DFT results

Within r2SCAN on r2SCAN+rVV10 geometries, γ-InSe (R3m) with N on 3.12% of the Se sites (5.3×10²⁰ cm⁻³) (bulk layered crystal, periodic array of neutral dopants, site beside 3 In (in its layer's upper half, along z), at the undoped r2SCAN+rVV10 lattice, site symmetry 3m, no spin-orbit coupling) (remark: not checked against measurements; another form is close in energy, and other methods may prefer it; its carriers are neither clearly free nor bound) is found to have a doping-induced conduction band edge shift (aligned at the host cores) of -0.063 eV, a conduction-band-edge spectral weight after doping of 97 %, a proportion of the CBM wavefunction residing on N of 1.4 % and a minority-minus-majority spin splitting of the conduction band minimum (CBM) of 0.024 eV.
GaN (space group P63mc) doped with 1.2×10²¹ cm⁻³ Ca (2.78% of the Ga sublattice) (periodic array of neutral dopants, at the undoped r2SCAN lattice, no spin-orbit coupling) was studied in TASK on r2SCAN geometries (remark: not checked against measurements; its carriers are neither clearly free nor bound), where its doping-induced conduction band edge shift (aligned at the host cores) equals 0.085 eV, its conduction-band-edge spectral weight after doping equals 96 %, its proportion of the CBM wavefunction residing on Ca equals 0.2 % and its minority-minus-majority spin splitting of the conduction band minimum (CBM) equals 0.011 eV.
Within TASK on r2SCAN geometries, AlN (space group P63mc) doped with 1.3×10²¹ cm⁻³ Te (2.78% of the N sublattice) (periodic array of neutral dopants, at the undoped r2SCAN lattice, site symmetry m, no spin-orbit coupling) (remark: not checked against measurements) is found to have a doping-induced conduction band edge shift (aligned at the host cores) of -0.098 eV, a conduction-band-edge spectral weight after doping of 66 %, a proportion of the CBM wavefunction residing on Te of 0.8 % and a minority-minus-majority spin splitting of the conduction band minimum (CBM) of -0.103 eV.
Within LAK on r2SCAN+rVV10 geometries, 2H-MoTe2 (P63/mmc) substitutionally doped with zirconium to 5.4×10²⁰ cm⁻³ (4.17% of the molybdenum sites) (bulk layered crystal, periodic array of neutral dopants, at the undoped r2SCAN+rVV10 lattice, site symmetry mm2, no spin-orbit coupling) (remark: not checked against measurements; another form is close in energy, and other methods may prefer it) is found to have a doping-induced conduction band edge shift (aligned at the host cores) of 0.029 eV, a conduction-band-edge spectral weight after doping of 92 %, a proportion of the CBM wavefunction residing on Zr of 0.7 % and a minority-minus-majority spin splitting of the conduction band minimum (CBM) of 0.068 eV.